DFT results

LiTi(HAsO4)(AsO4) (space group Pc) (element: O) was studied in r²SCAN+U, harmonic, where its softest zone-centre optic mode frequency (r²SCAN+U, negative when imaginary) equals 58 cm-1, its highest Γ-point phonon frequency without LO-TO splitting (r2SCAN+U) equals 2512 cm-1, its wavenumber of the softest cell-doubling mode from r²SCAN+U (negative when imaginary) equals 31 cm-1, its largest imaginary phonon frequency (r2SCAN+U, reported as negative, 0 if none) equals 0 cm-1, its upper limit of the r²SCAN+U phonon spectrum equals 2598 cm-1 and its ⟨ωph⟩ (r2SCAN+U) equals 501 cm-1.